Calculated properties

At the r2SCAN level, an O atom (bonded to 1 Ga and 2 Zn; 3.98 Å from the defect) at an O vacancy (charge 0; the missing O was bonded to 2 In and 2 Zn; nearest metals In at 2.1 Å, In at 2.1 Å, Zn at 2.5 Å, Zn at 2.6 Å and Ga at 3.7 Å) in InGaZnO4 (amorphous, low density, 5.24 g/cm³) (remark: such values missed their lab check; a learned potential made the glass; includes a lasting rearrangement of the glass) shows a ¹⁷O quadrupole coupling C_Q (eQV_zz/h) of 4.43 MHz and a quadrupolar asymmetry parameter η_Q of 0.59.